Mn(MeCp)(CO)3 adsorbed on bare Cu(111), molecular adsorption, coverage 1.14 nm⁻² by r2SCAN+rVV10 -> nearest nonbonded approach of adsorbate O to surface Cu 2.77 Å, maximum change in Mn–C bond length upon adsorption 0.010 Å